Calculated properties

LiZn, (111) film, about 14 Å thick
functional: LDA (VWN)
calculated energy gap: 0.00 eV